| formula | symmetry | system | expt. | functional | remark | result |
|---|---|---|---|---|---|---|
| BaZn2Sb2 | - | (100) slab, approximately 13 Å thick, indexed in the unit cell of the ordered structure | - | optB88-vdW | - | vacuum work function 3.88 eV |
| LaCuZnGa2 | I-4m2 | (100) surface, 6.4 Å film | - | HSE06 | doubtful: it includes the strain energy of another functional's geometry | E_surf 1.32 J/m² |
| HfMoNi6 | P-6m2 | - | - | r²SCAN | - | lattice constant a 5.109 angstrom; lattice constant c 4.263 angstrom |
| 1T-NbTe2 | P-3m1 | sheet, 4 layers | - | r2SCAN+D3(BJ) | - | average DOS within approximately ±0.2 eV of the Fermi level 0.627 states/eV per atom |
| monoclinic BaBiSbO4 | No. 12 | - | - | DD-PBE0 | - | calculated band-gap energy 4.30 eV |
| tetragonal CaPd12Sn3 | No. 123 | - | - | HSE12 | - | average DOS within approximately ±0.4 eV of the Fermi level 0.227 states/eV per atom |
| Hf3ZrSeTe7 | Cm | sheet, 1 layer | - | HSE06+D3(BJ) | doubtful | CBM depth below vacuum 4.67 eV |
| monoclinic GeS2 (germanium disulfide) | No. 7 | Ir at the Ge position (site 5 of 6), 1 of 12 replaced | undoped GeS2 (amorphous): optical gap = 3.07 eV (298 K, Tauc gap) | DD-r2SCANH | doubtful | calculated max. energy gap near E_F 1.905 eV |
| cubic Ag2AuIn | No. 225 | - | - | r²SCAN | - | volume 18.4 Å³ per atom |
| monoclinic CdZn3S3Se | No. 8 | (010) surface, slab thickness = 7.8 Å | - | N12-SX | - | calculated lowest direct band-gap energy E_dir 3.431 eV |
| hexagonal Sc10Ga3As3 | No. 189 | - | - | HSE06 | - | bulk modulus B_0 88 GPa |
| trigonal Cd2Zn2SSe3 | No. 156 | neutral H at an interstitial site, 32-atom cell, chemical potentials of the pure elements | - | r2SCAN+D3(BJ)-ATM | - | E_f 2.35 eV |
| LaPd4Sn2 | P42/mnm | (001) surface, 10.6 Å film | - | r²SCAN | - | vacuum work function 4.05 eV |
| tetragonal YIrPtSi2 | No. 129 | neutral Si vacancy (5-fold site), 40-atom supercell | - | HSE06 | - | average DOS within approximately ±0.4 eV of the Fermi level 0.271 states/eV per atom |
| hexagonal SrPtGa | No. 194 | - | - | r2SCAN-L | - | average DOS within approximately ±0.4 eV of the Fermi level 0.584 states/eV per atom |
| YAuSi | P63mc | - | - | PBEsol | - | average DOS within approximately ±0.4 eV of the Fermi level 0.458 states/eV per atom |